First-principles data

Task: estimate the r2SCAN on r2SCAN+rVV10 geometries result for a surface Al atom (bonded to 4 O, and to O of the adsorbate; 2.4 Å below the adsorbate-free surface's top heavy atom) beside reacted atomic O (turned into HO2 (with OH from the slab, on Al)) on a-Al2O3 with OH coverage of 7.2 nm⁻² (adsorbed at a surface density of 0.90 × 10¹⁴ per cm²) (remark: one small patch, and a learned potential made the glass; the surface is metastable, as it has a lower form; other products may be lower).
Answer: Bader charge of Al (ground state) 2.50 e and Bader charge of Al (with the core hole, counting its charge) 2.93 e